At the HSEsol level, MgCdZnO3 (R3m) (remark: without LO-TO splitting) shows a highest zone-center phonon of 602 cm-1.

According to HISS, beta-zirconium monosilicide (Cmcm) (+3% biaxial strain in the (010) plane, other dimensions held) (remark: without LO-TO splitting) has a highest zone-center phonon of 357 cm-1.

According to PET-MAD-S 1.6 (machine-learned potential), ScZrN (P-6m2) (remark: without LO-TO splitting) has a highest zone-center phonon of 544 cm-1.

At the PET-OMAD-S (machine-learned potential) level, HfTiAg (P4/nmm) (remark: without LO-TO splitting) shows a highest zone-center phonon of 269 cm-1.

At the r2SCAN level, BaPb2O3 (Immm) (remark: without LO-TO splitting) shows a highest zone-center phonon of 308 cm-1.

According to MACE-MPA-0 (machine-learned potential), Hf3TiC2N2 (Pmm2) (remark: without LO-TO splitting) has a highest zone-center phonon of 616 cm-1.

At the r2SCAN level, AuAsTe4 (C2/m) (+1.5% uniaxial strain along [100]) (remark: without LO-TO splitting) shows a highest zone-center phonon of 149 cm-1.

According to PBEsol, Cd2Ge2AsP3 (C2) (-2% uniaxial strain along [100]) (remark: without LO-TO splitting) has a highest zone-center phonon of 378 cm-1.

According to r2SCAN+D3(BJ), K4SeSO6 (P3m1) (remark: without LO-TO splitting) has a highest zone-center phonon of 970 cm-1.

According to PET-MAD-S 1.6 (machine-learned potential), Hf2MoPt (P4/mmm) (remark: without LO-TO splitting) has a highest zone-center phonon of 201 cm-1.

At the r2SCAN level, L12 Ti3Al (Pm-3m) (remark: without LO-TO splitting) shows a highest zone-center phonon of 300 cm-1.

According to MACE-MPA-0 (machine-learned potential), LaYMn2Co2Sb4 (C222) (remark: doubtful: it relaxed to a cell whose proportions differ from the given one's by over 8%; without LO-TO splitting) has a highest zone-center phonon of 238 cm-1.